Within ωB97X-D3(BJ), gaseous W(CO)5(NMe3)⁻ (doublet, anion of: pentacarbonyl(trimethylamine)tungsten) is found to have a zero-point energy of 4.427 eV. gaseous SeH(NEt2)⁺ (doublet, cation of: (diethylamido)hydridoselenium) was studied in ωB97X-D3(BJ) (remark: the ion is at best metastable), where its zero-point energy equals 4.039 eV. gaseous ZrCl3(dmae)⁻ (doublet, anion of: trichloro(2-dimethylaminoethoxo)zirconium) was studied in ωB97X-D3(BJ), where its zero-point energy equals 4.059 eV. gaseous Zr(vinyl)(NMe2)3⁻ (doublet, anion of: tris(dimethylamido)(vinyl)zirconium) was studied in ωB97X-D3(BJ) (remark: the ion is at best metastable), where its zero-point energy equals 7.632 eV. gaseous Ti(C5Me5)H3⁻ (doublet, anion of: trihydrido(pentamethylcyclopentadienyl)titanium) was studied in ωB97X-D3(BJ), where its zero-point energy equals 6.484 eV. Within ωB97X-D3(BJ), gaseous Mg(EtCp)(OH)⁻ (doublet, anion of: (ethylcyclopentadienyl)(hydroxo)magnesium) (remark: the ion is at best metastable) is found to have a zero-point energy of 4.149 eV. Within ωB97X-D3(BJ), gaseous Mg(EtCp)F⁻ (doublet, anion of: (ethylcyclopentadienyl)fluoromagnesium) is found to have a zero-point energy of 3.852 eV. Within ωB97X-D3(BJ), gaseous Cr(C2H4)(CO)5⁺ (doublet, cation of: pentacarbonyl(ethylene)chromium) is found to have a zero-point energy of 2.621 eV. Within ωB97X-D3(BJ), gaseous Ti(CH2tBu)Cl3⁻ (doublet, anion of: trichloro(neopentyl)titanium) is found to have a zero-point energy of 4.136 eV. gaseous In(NH2)(NHtBu)2⁺ (doublet, cation of: amidobis(tert-butylamido)indium) was studied in ωB97X-D3(BJ), where its zero-point energy equals 8.195 eV. Within ωB97X-D3(BJ), gaseous Se(tBu)2⁻ (doublet, in loosely held pieces, anion of: bis(tert-butyl)selenium) (remark: the ion is at best metastable) is found to have a zero-point energy of 6.520 eV. Within ωB97X-D3(BJ), gaseous La(NMe2)3 (name: tris(dimethylamido)lanthanum) is found to have a zero-point energy of 6.609 eV. gaseous MgCp2(OH2)⁻ (doublet, rearranged, anion of: aquabis(cyclopentadienyl)magnesium) was studied in ωB97X-D3(BJ) (remark: more diffuse functions might bind the anion more), where its zero-point energy equals 5.176 eV. gaseous BMe2(NC4H8)⁺ (doublet, cation of: dimethyl(pyrrolidino)borane) was studied in ωB97X-D3(BJ), where its zero-point energy equals 5.351 eV. Within ωB97X-D3(BJ), gaseous P(NH2)(NHtBu)2 (name: aminobis(tert-butylamino)phosphine) is found to have a zero-point energy of 8.361 eV. gaseous NbCl4(OiPr)⁺ (doublet, cation of: tetrachloro(isopropoxo)niobium) was studied in ωB97X-D3(BJ) (remark: the ion is at best metastable), where its zero-point energy equals 2.839 eV.